First-principles data

an optimally tuned hybrid (PBE-based, with a spin-orbit correction) gives K2CuP (Cmcm) a calculated energy difference ΔE$_g$ between the smallest direct and fundamental band gaps using the optimally tuned (OT) hybrid of 0.11 eV.
r²SCAN+rVV10 predicts that IrAsS (Pca2$_1$, orthorhombic) has a calculated E$_g$ of 1.63 eV.
r2SCAN gives monoclinic Ga$_2$S$_3$ (Cc, monoclinic) a total (electronic + ionic) dielectric constant of 9.3. In experiments on Ga2S3 (γ, F-43m), the static permittivity is 7.5 (298 K, infrared reflectivity).
r²SCAN+rVV10 predicts that NaLiS (P6$_3$/mmc, hexagonal) (remark: without LO-TO splitting) has a highest Γ-point phonon frequency of 451 1/cm.
isotropic Eliashberg theory in PBEsol gives BaInGe (P3m1, trigonal) a superconducting T$_c$ within the isotropic approximation to Eliashberg theory of 2.1 K.
r2SCAN predicts that CaH₃Pt (Pm3̄m) has an electrical resistivity at 300 K of 5.5 uOhm cm.
r²SCAN+D4 predicts that CdAlCl$_4$ (P-1, triclinic) has a total magnetic moment per atom of 0.00 μB/atom.
PBEsol gives Na$_2$BaO (P4/nmm, tetragonal) a formation energy of -1.25 eV atom⁻¹.
r2SCAN predicts that Na$_2$BiCuBr$_6$ (R3, rhombohedral) has an ε$_{inf}$ of 3.92.
r2SCAN gives Li$_2$MgI$_4$ (I-42m, tetragonal) an ε$_{inf}$ of 3.21.
r²SCAN, harmonic gives Mg3W2TeO12 (P2/c) (element: Te) a square root of the one-axis MSD of tellurium atoms at 298 K calculated with the r²SCAN functional of 0.054 angstrom.
r²SCAN+rVV10 gives Na$_2$SnSe$_3$ (Cmc2$_1$, orthorhombic) a cell volume per atom of 30.4 Å3/atom.
PBEsol gives LaCu$_4$PO (Cmcm, orthorhombic) a volumetric mass density of 7.26 g/cc and a DOS(E$_F$) of 0.25 per eV per atom.
PBEsol gives ZrOsP (P-62m, hexagonal) a volumetric mass density of 11.48 g/cc and a DOS(E$_F$) of 0.70 per eV per atom.
r²SCAN+rVV10 predicts that TlCuSe (Pnma) has a formation energy of -0.30 eV atom⁻¹. In experiments on TlCuSe (P4/nmm), the formation enthalpy is -81.37 kJ/mol (298 K, EMF).
r2SCAN gives CoSn (P6/mmm) a metric chroma (C*) of 5, a CIE L* of 69, an a* (+ red, − green) of -4, a b* color value (+ yellow, − blue) of 4, a minimum plasma energy over polarizations of 1.84 eV and a flat-surface solar absorptance of 48 %.